First-principles data

| Formula | Symmetry | Functional | Lowest Γ-point phonon frequency excluding acoustic modes (imaginary reported as negative) [cm^-1] |
|---|---|---|---|
| Cs3K2AgSb2 | R-3m, No. 166 | hybrid DFT (HSE06) | 32.98 |